First-principles data

According to r2SCAN+rVV10, a bilayer of HfSSe (S-Hf-Se from the bottom) on SnS2 in AbC AbC stacking (sites lettered from the bottom, anions in capitals, strained to a common lattice) (remark: not checked against measurements) has a VB edge position at Γ relative to E_vac on the upper side of -6.118 eV, a layer 1 character of the valence-band maximum (bottom layer = 1) of 0.00 %, a layer 2 character of the valence-band maximum (bottom layer = 1) of 100 %, an EC(M) − E_vac,top of -5.250 eV, a contribution of layer 1 from the bottom to the conduction band minimum of 71 % and a contribution of layer 2 from the bottom to the conduction band minimum of 29 %.

According to rev-vdW-DF2, a bilayer of GaSe-type Ga2SeTe (Se-Ga-Ga-Te from the bottom) on SnSe2 in AbC BaaB stacking (sites lettered from the bottom, anions in capitals, strained to a common lattice) (remark: not checked against measurements; rough, as the gap is nearly or fully closed) has an E_VBM − E_vac (top side) of -5.089 eV and a conduction-band minimum (CBM) measured from the upper-surface vacuum level of -5.069 eV.

At the optB86b-vdW level, a 4-layer GaS slab stacked AbbA BccB AbbA BaaB from bottom to top (sites lettered from the bottom, anions in capitals) (remark: not checked against measurements) shows an E_VBM − E_vac (top side) of -5.891 eV and a conduction-band minimum (CBM) measured from the upper-surface vacuum level of -4.085 eV.

According to r2SCAN+rVV10, a bilayer of GaSe-type Ga2SSe (Se-Ga-Ga-S from the bottom) on GaSe in AbbA BccB stacking (sites lettered from the bottom, anions in capitals, strained to a common lattice) (remark: not checked against measurements) has a VBM relative to the vacuum level above (at 0.17 of the way from Γ to K) of -6.024 eV, a layer 1 character of the valence-band maximum (bottom layer = 1) of 46 %, a layer 2 character of the valence-band maximum (bottom layer = 1) of 54 %, an E_CBM at Γ w.r.t. the vacuum above the top surface of -3.892 eV, a contribution of layer 1 from the bottom to the conduction band minimum of 22 % and a contribution of layer 2 from the bottom to the conduction band minimum of 78 %.

At the optB86b-vdW level, a PtSSe (Se-Pt-S from the bottom) on PtSe2 bilayer in AbC AbC stacking (sites lettered from the bottom, anions in capitals, strained to a common lattice) (remark: not checked against measurements) shows an E_VBM − E_vac (top side) of -5.888 eV and a conduction-band minimum (CBM) measured from the upper-surface vacuum level of -5.350 eV.

According to HSE06 on r2SCAN+rVV10 geometries, a bilayer of GaSe-type Ga2SeTe (Se-Ga-Ga-Te from the bottom) in AbbA CaaC stacking (sites lettered from the bottom, anions in capitals) (remark: not checked against measurements) has a VB edge position at Γ relative to E_vac on the upper side of -5.241 eV, a layer 1 character of the valence-band maximum (bottom layer = 1) of 100 %, a layer 2 character of the valence-band maximum (bottom layer = 1) of 0.00 %, an E_CBM at Γ w.r.t. the vacuum above the top surface of -3.545 eV, a contribution of layer 1 from the bottom to the conduction band minimum of 19 % and a contribution of layer 2 from the bottom to the conduction band minimum of 81 %.

At the DFT-LDA level, a ZrSSe (Se-Zr-S from the bottom) on SnS2 bilayer in AbC AbC stacking (sites lettered from the bottom, anions in capitals, strained to a common lattice) (remark: not checked against measurements) shows an E_VBM − E_vac (top side) of -5.883 eV and a conduction-band minimum (CBM) measured from the upper-surface vacuum level of -5.538 eV.

According to rev-vdW-DF2, an anti-aligned MgCl2-on-PtS2 bilayer in the AbC BaC registry (sites lettered from the bottom, anions in capitals, strained to a common lattice) (remark: not checked against measurements) has an E_VBM − E_vac (top side) of -6.393 eV and a conduction-band minimum (CBM) measured from the upper-surface vacuum level of -4.674 eV.

According to HSE06 on r2SCAN+rVV10 geometries, AbA BcB-stacked Janus bilayer WSSe (S-W-Se/Se-W-S) (under a vertical pressure of 4 GPa, sites lettered from the bottom, anions in capitals) (remark: not checked against measurements) has a VB edge position at Γ relative to E_vac on the upper side of -5.900 eV, a layer 1 character of the valence-band maximum (bottom layer = 1) of 44 %, a layer 2 character of the valence-band maximum (bottom layer = 1) of 56 %, a conduction band edge at K with respect to the vacuum level above the slab of -4.124 eV, a contribution of layer 1 from the bottom to the conduction band minimum of 100 % and a contribution of layer 2 from the bottom to the conduction band minimum of 0.00 %.

At the r2SCAN+rVV10 level, a 0°-aligned CdCl2-on-GaSe heterobilayer with AbbA-BcA stacking order (sites lettered from the bottom, anions in capitals, strained to a common lattice) (remark: not checked against measurements) shows a VBM relative to the vacuum level above (at 0.21 of the way from Γ to K) of -5.964 eV, a layer 1 character of the valence-band maximum (bottom layer = 1) of 97 %, a layer 2 character of the valence-band maximum (bottom layer = 1) of 3 %, an E_CBM at Γ w.r.t. the vacuum above the top surface of -3.760 eV, a contribution of layer 1 from the bottom to the conduction band minimum of 53 % and a contribution of layer 2 from the bottom to the conduction band minimum of 47 %.

According to PBEsol with spin-orbit coupling, monolayer ZrOF2 (NbOI2 type) (relaxed from a polar start) (remark: not checked against measurements; it has no polar well) has a VB edge position at Γ relative to E_vac on the upper side of -6.882 eV and an E_CBM at Γ w.r.t. the vacuum above the top surface of -3.440 eV.

At the DFT-LDA level, single-layer NbOI2-type TaOClI in which Cl and I occupy alternate bridge sites and each short metal pair straddles a bridging Cl (relaxed from a polar start) (remark: not checked against measurements; it has no polar well) shows an E_VBM − E_vac (top side) of -5.660 eV and a conduction-band minimum (CBM) measured from the upper-surface vacuum level of -4.876 eV.

At the optB86b-vdW level, a bilayer of H-MoSTe (S-Mo-Te from the bottom) in AbA BcB stacking (sites lettered from the bottom, anions in capitals) (remark: not checked against measurements; rough, as the gap is nearly or fully closed) shows an E_VBM − E_vac (top side) of -3.517 eV and a conduction-band minimum (CBM) measured from the upper-surface vacuum level of -3.476 eV.

At the HSE06 on r2SCAN+rVV10 geometries level, a van der Waals heterostructure of monolayer SnSe2 on polar monolayer Al2Se3 (α-In2Se3 structure) (1×1 on 1×1 cells, the polar layer strained to fit, the polar layer's dipole away from SnSe2, which lies on its sixfold side) (remark: not checked against measurements) shows a valence band maximum at 0.25 of the way from Γ to M relative to the upper vacuum level of -6.546 eV, a layer 1 character of the valence-band maximum (bottom layer = 1) of 0.00 %, a layer 2 character of the valence-band maximum (bottom layer = 1) of 100 %, an EC(M) − E_vac,top of -5.062 eV, a contribution of layer 1 from the bottom to the conduction band minimum of 6 % and a contribution of layer 2 from the bottom to the conduction band minimum of 94 %.

At the HSE06 on r2SCAN+rVV10 geometries level, the MoSi2N4/MoSi2N4 bilayer at 0° twist in AbBcBbA BcCaCcB registry (at -2% biaxial strain, sites lettered from the bottom, anions in capitals) (remark: not checked against measurements) shows a VB edge position at Γ relative to E_vac on the upper side of -6.044 eV, a layer 1 character of the valence-band maximum (bottom layer = 1) of 86 %, a layer 2 character of the valence-band maximum (bottom layer = 1) of 14 %, a conduction band edge at K with respect to the vacuum level above the slab of -3.216 eV, a contribution of layer 1 from the bottom to the conduction band minimum of 0.00 % and a contribution of layer 2 from the bottom to the conduction band minimum of 100 %.

According to rev-vdW-DF2, a HfSe2 monolayer on a polar single-layer CuBiP2Se6 substrate (√3×√3 on 1×1 cells, rotated by 30°, the polar layer strained to fit, the polar layer's dipole away from HfSe2, which lies on its side without the Cu) (remark: not checked against measurements) has an E_VBM − E_vac (top side) of -5.690 eV and a conduction-band minimum (CBM) measured from the upper-surface vacuum level of -5.167 eV.